Simulation summary

With r²SCAN+rVV10, we obtain for 1,2,4-triazole adsorbed on bare Cu(111) surface (0.88 nm² supercell) a d(N_ads–Cu_surf), shortest of 2.02 Å and a net Bader charge on the adsorbed molecule of 0.04 e.